First-principles data

At the r²SCAN level, SnWO4 [P21/c] shows a Pugh ratio (K/G) of 1.97, a longitudinal sound velocity of 3.75 km/s, a S-wave velocity VS of 2.06 km/s, an average sound velocity of 2.30 km/s, a Debye temperature θD of 280 K and a glass limit of κ_lat of 0.73 W/(m·K).
At the r²SCAN level, beta-calcium pentafluoroaluminate shows an aluminum 3p occupation number per atom of 0.5, a normalized first moment of the occupied Al 3p projected density of states about the VBM of -3.18 eV, a fluorine 2p occupation number per atom of 5.7 and a normalized first moment of the occupied F 2p projected density of states about the VBM of -1.78 eV.